First-principles data

Calculations on Pd substituting for Ta in Ta in Im-3m (1 in 32) with DFT-r2SCAN yield a lattice constant a of 3.298 Å, a mean distance from the doped site to its 8 nearest neighbours of 2.856 Å and a change in volume per atom of -0.662 %.

With DFT-r2SCAN, we obtain for Sc4RuCo in I422, no. 97 a lattice constant a of 6.311 Å and a lattice constant c of 5.775 Å.

Calculations on SrCa3Pt8 in Cm with DFT-r2SCAN yield a lattice constant a of 9.425 Å, a lattice constant b of 5.440 Å and a lattice constant c of 9.428 Å.

With DFT-PBEsol, we obtain for a (110) film of Mg4AgIn5 (about 9 Å thick) a lattice constant a of 4.529 Å, a lattice constant b of 21.32 Å, a mean distance to the nearest neighbour of 3.054 Å and a height between the outermost atoms of 7.149 Å.

Calculations on the point defect In_Sb in Zr6VSb2 in P31m, no. 157 (1 in 6) with DFT-r2SCAN yield a lattice constant a of 7.760 Å, a lattice constant c of 3.785 Å, a mean distance from the doped site to its 9 nearest neighbours of 3.039 Å and a change in volume per atom of 0.334 %.

Calculations on MnFe6CoB4 in Cmm2 with DFT-r2SCAN yield a lattice constant a of 4.212 Å, a lattice constant b of 7.219 Å and a lattice constant c of 7.243 Å.

With DFT-HSE06, we obtain for AlN in R3m, no. 160 a lattice constant a of 3.093 Å and a lattice constant c of 37.62 Å.

Calculations on the point defect Au_Cu in CoAg2Cu in Cm, no. 8 (1 in 9) with DFT-r2SCAN yield a lattice constant a of 4.756 Å, a lattice constant b of 2.756 Å, a lattice constant c of 9.122 Å, a mean distance from the doped site to its 12 nearest neighbours of 2.812 Å and a change in volume per atom of 1.723 %.

Calculations on Ge7S2Te5 in Cm with DFT-r2SCAN yield a lattice constant a of 7.764 Å, a lattice constant b of 4.082 Å and a lattice constant c of 23.48 Å.

With DFT-r2SCAN, we obtain for Sb substituting for Pb in Sr2PbSnO6 in P21/c (1 in 4) a lattice constant a of 5.802 Å, a lattice constant b of 5.855 Å, a lattice constant c of 10.05 Å, a mean distance from the doped site to its 6 nearest neighbours of 2.018 Å and a change in volume per atom of -0.279 %.

With DFT-PBEsol, we obtain for UWB4 in Cmmm, no. 65 a lattice constant a of 7.313 Å, a lattice constant b of 9.327 Å, a lattice constant c of 3.605 Å, a density of 12.56 g/cm³, a mean distance to the nearest neighbour of 1.983 Å and a mean distance from U to its 18 nearest neighbours of 2.798 Å.

With DFT-r2SCAN, we obtain for SrTiIr in P4/nmm, no. 129 a lattice constant a of 4.276 Å, a lattice constant c of 8.412 Å, a density of 7.077 g/cm³, a mean distance to the nearest neighbour of 2.801 Å and a shortest distance between two atoms of 2.528 Å.

With DFT-r2SCAN, we obtain for the point defect Ge_Mo in MoN in P3m1, no. 156 (1 in 18) a lattice constant a of 2.868 Å, a lattice constant c of 2.860 Å, a mean distance from the doped site to its 6 nearest neighbours of 2.308 Å and a change in volume per atom of 1.104 %.

With HSE06+D3, we obtain for ZrSe2 in P6_3mc, no. 186 a lattice constant a of 3.775 Å, a lattice constant c of 12.80 Å, a density of 5.238 g/cm³, a mean distance to the nearest neighbour of 2.683 Å and a mean spacing of the layers of 6.402 Å. Experimentally, ZrSe2 (hexagonal, P-3m1) has a density of 5.48 g/cm³.

With DFT-PBEsol, we obtain for the point defect Er_W in tetragonal WO3 in P4/ncc, no. 130 (25% Er) a lattice constant a of 5.395 Å, a lattice constant c of 8.039 Å, a mean distance from the doped site to its 5 nearest neighbours of 2.102 Å and a change in volume per atom of 7.873 %.

Calculations on the point defect P_O (6-fold site) in Ca6SnO8 in Fm-3m, no. 225 (1 in 16) with DFT-r2SCAN yield a lattice constant a of 9.733 Å, a mean distance from the doped site to its 6 nearest neighbours of 2.596 Å and a change in volume per atom of 5.907 %.

With DFT-r2SCAN, we obtain for N substituting for C in TiSiC2 in P-4m2 (1 in 16) a lattice constant a of 3.174 Å, a lattice constant c of 4.635 Å, a mean distance from the doped site to its 4 nearest neighbours of 1.956 Å and a change in volume per atom of -0.596 %.

Calculations on the point defect Ge_In in Ni3In in Pm-3m, no. 221 (12.5% Ge) with DFT-r2SCAN yield a lattice constant a of 3.683 Å, a mean distance from the doped site to its 12 nearest neighbours of 2.532 Å and a change in volume per atom of -1.644 %.

With DFT-r2SCAN, we obtain for the point defect Sb_Nb in Nb2C in P-3m1, no. 164 (1 in 18) a lattice constant a of 3.126 Å, a lattice constant c of 5.039 Å, a mean distance from the doped site to its 3 nearest neighbours of 2.522 Å and a change in volume per atom of 0.702 %.

With DFT-HSE06, we obtain for Pb2SnS2Se in P1, no. 1 a lattice constant a of 6.003 Å, a lattice constant b of 7.377 Å and a lattice constant c of 8.638 Å.

Calculations on La substituting for Ca (site 1 of 2) in Ca4SmB3O10 in Cm (1 in 8) with DFT-PBEsol yield a lattice constant a of 8.149 Å, a lattice constant b of 16.05 Å, a lattice constant c of 3.589 Å, a mean distance from the doped site to its 6 nearest neighbours of 2.408 Å and a change in volume per atom of 3.063 %.

With DFT-HSE06, we obtain for the point defect Ga_As in Ba3Ca3As2P4 in P-62m, no. 189 (1 in 6) a lattice constant a of 8.076 Å, a lattice constant c of 6.308 Å, a mean distance from the doped site to its nearest neighbour of 2.605 Å and a change in volume per atom of 0.596 %.

With r2SCAN+rVV10, we obtain for the point defect Re_In (site 2 of 2) in In3Te4 in R-3m, no. 166 (1 in 12) a lattice constant a of 4.287 Å, a lattice constant c of 39.52 Å, a mean distance from the doped site to its 6 nearest neighbours of 2.711 Å and a change in volume per atom of -3.397 %.

Calculations on the point defect Pb_Ge in Li2VGeO5 in P4/nmm, no. 129 (1 in 4) with DFT-r2SCAN yield a lattice constant a of 6.607 Å, a lattice constant c of 4.607 Å, a mean distance from the doped site to its 4 nearest neighbours of 2.405 Å and a change in volume per atom of 5.381 %.